Computed values

Ba-Pt-Zn-Ga compound BaPt$_{2}$ZnGa [#119] / DFT (r2SCAN) / interband part of Im ε(ω) at a photon energy of 0.5 eV: 33 / interband part of Im ε(ω) at a photon energy of 0.75 eV: 33 / interband part of Im ε(ω) at a photon energy of 1 eV: 30 / interband part of Im ε(ω) at a photon energy of 1.25 eV: 20 / interband part of Im ε(ω) at a photon energy of 1.5 eV: 16 / interband part of Im ε(ω) at a photon energy of 2 eV: 13
Na2MgCuH5 [Cmc21] / DFT (r2SCAN) / atomic volume: 11.4 A^3/atom
strontium copper zirconium selenide (Sr$_{2}$CuZrSe$_{5}$) [#36] / r²SCAN+rVV10 / magnitude of e²qQ/h at the Zr site: 20.2 MHz / highest NQR transition frequency for Zr: 6.00 MHz
Ca6O5F [C2/m] / DFT (r2SCAN) / ρλ figure of merit along the worst transport axis: 30.0 ×10⁻¹⁶ Ω m²
hexagonal VB$_{2}$ / DFT (r2SCAN) / reflectance at a wavelength of 450 nm: 50 % / reflectance at a wavelength of 550 nm: 47 % / reflectance at a wavelength of 633 nm: 60 % / reflectance at a wavelength of 650 nm: 63 %
Ag-Zn-Al compound Ag$_{7}$Zn$_{4}$Al [#12] / DFT (r2SCAN) / reflectance at a wavelength of 450 nm: 62 % / reflectance at a wavelength of 550 nm: 67 % / reflectance at a wavelength of 633 nm: 73 % / reflectance at a wavelength of 650 nm: 75 %
Ba-Ir-Bi compound BaIr$_{4}$Bi$_{12}$ [#204] / r²SCAN+rVV10 / elastic constant C$_{11}$: 167 GPa / elastic constant C$_{12}$: 46.0 GPa / elastic constant C$_{44}$: 30.3 GPa
rubidium bismuth neptunium sulfide (Rb$_{2}$Bi$_{2}$NpS$_{6}$) [#12] / r²SCAN+rVV10 / computed minimum vertical gap between the valence and conduction bands: 1.37 eV / computed band gap in the presence of spin-orbit coupling: 1.26 eV
lanthanum rhenium bromide (La$_{4}$ReBr$_{5}$) [#12] / r²SCAN+rVV10 / unscreened intraband plasma energy: 1.01 eV / lowest of the three principal unscreened plasma energies: 0.28 eV / lowest plasmon excitation energy: 0.82 eV / energy width of the transparent range above the plasmon: 0.00 eV / solar absorptance at zero transmittance: 73 % / visible light transmittance of a 10 nm film: 58 %
barium lanthanum indium selenide (Ba$_{2}$LaInSe$_{5}$) [#36] / r²SCAN+rVV10 / atomic volume: 30.9 A^3/atom
Tl$_{3}$CmCl$_{6}$ [#14] / r²SCAN+rVV10 / 3p-projected electron count per Cl site in the occupied bands: 5.4 / barycentre of the filled part of the Cl 3p band referenced to the valence band edge E$_{v}$: -1.96 eV
barium zinc neptunium oxide (Ba$_{2}$ZnNpO$_{6}$) [#225] / r²SCAN shifted to the HSE06 gap / zero-frequency electronic refractive index: 2.12 / high-frequency relative permittivity: 4.51 / refractive index at a wavelength of 589 nm: 2.19 / Abbe number V$_{d}$: 25 / energy at which direct absorption first reaches 1 per micrometre: 4.07 eV / computed absorption onset relative to the band gap: 0.32 eV
La$_{2}$Li$_{2}$O$_{2}$TeSe [#99] / DFT (r2SCAN) / shortest La–O bond length: 2.39 Å / shortest Li–Se bond length: 2.58 Å / shortest Li–Te bond length: 2.74 Å
Al$_{2}$SrGeO$_{6}$ [#15] / DFT (r2SCAN) / electron density-of-states effective mass: 0.45 m₀ / effective density of states at the conduction band edge at 300 K: 7.5e+18 cm⁻³ / E$_{CB2}$ − E$_{CB1}$: 2.42 eV / effective mass (holes): 2.4 m₀ / valence-band density-of-states effective mass: 2.3 m₀ / valence band effective density of states N$_{v}$ at 300 K: 8.8e+19 cm⁻³
CsRbPdS2 [Imm2] / r²SCAN + SOC / spin splitting ΔE$_{VB}$: 0.00 meV / valence-band spin-splitting coefficient α: 0.06 eV Å / magnitude of the conduction-band spin splitting: 8 meV
neodymium palladium antimonide (Nd$_{3}$Pd$_{6}$Sb$_{5}$) [#59] / DFT (r2SCAN) / mean Bader charge on neodymium atoms: 1.60 e / mean Bader charge on palladium atoms: -0.61 e / mean Bader charge on antimony atoms: -0.23 e